Compound; Space group; Method; Opposite-spin valence band edge below the VBM [eV]; Absolute difference between majority- and minority-spin CBM energies [eV]
monoclinic Cr2EuKO8; C2/m; DFT-r2SCAN; 0.38; 2.06
monoclinic C6H9GdO9; P2_1; r²SCAN+rVV10; 0.03; 0.51